HSE06 run on O_i point defect near the interface of a-Al₂O₃ on a-InGa₃Zn₂O₈, 2.2 Å into the amorphous InGa₃Zn₂O₈ layer from interface #1, charge-+2 geometry bonded to 1 Al + 1 In + 1 Zn, charge--2 geometry bonded to 2 Al + 1 Ga + 1 Zn (remark: one site in one model; the defect moves or rebonds away from this site; this method missed its lab check) finished: Fermi contact coupling of 17O at the atom carrying the most spin, charge state +2 = -41.0 MHz
ωB97X-D3(BJ) run on protonolysis reaction Al(C₂H₅)F₂(g) + HF(g) → AlF₃(g) + C₂H₆(g) finished: length of the new aluminum–fluorine bond in the first reaction product = 1.64 Å, Mayer's bond order for the new aluminum-fluorine bond in the first-listed product = 1.15, Hirshfeld partial charge on the Al atom of the first product = 0.86 e, distance between the newly bonded H and C atoms in the second product = 1.10 Å, second-product Mayer bond order for the newly created H–C bond = 0.98